DFT results

DFT-r2SCAN run on TbNi2P (No. 62), (211) facet, spin polarisation off finished: surface energy = 1.2 J/m2
r²SCAN+rVV10 run on ordered Cd0.5Zn0.5Te (No. 33), (320) facet finished: surface energy = 0.4 J/m2
r²SCAN+rVV10 run on PbSb2O6-type strontium metaantimonate, (0001) facet (remark: may be polar) finished: surface energy = 2.3 J/m2
DFT-r2SCAN run on NiPd3Cu2In2 (No. 69), (100) facet, spin polarisation off finished: surface energy = 1.5 J/m2
r²SCAN+rVV10 run on K3TaTe4 (No. 217), (111) facet finished: surface energy = 0.4 J/m2
r²SCAN+rVV10 run on YInP2 (No. 156), (11-20) facet finished: surface energy = 0.9 J/m2
DFT-r2SCAN run on BaLaAlTiO6 (No. 216), (211) facet (remark: may be polar) finished: surface energy = 2.5 J/m2
DFT-r2SCAN run on Y5Ni10Al2 (No. 44), (031) facet, spin polarisation off finished: surface energy = 1.6 J/m2
DFT-r2SCAN run on Ba2LaAlO5 (No. 140), (101) facet (remark: perhaps lowered by a distortion) finished: surface energy = 0.6 J/m2
DFT-r2SCAN run on MnCo5Ga6 (No. 71), (112) facet finished: surface energy = 1.6 J/m2
DFT-r2SCAN run on AgBi11Ta4O28 (No. 1), (110) facet finished: surface energy = 0.6 J/m2
DFT-r2SCAN run on sodium monoxide (Na2O) (No. 62), (001) facet finished: surface energy = 0.5 J/m2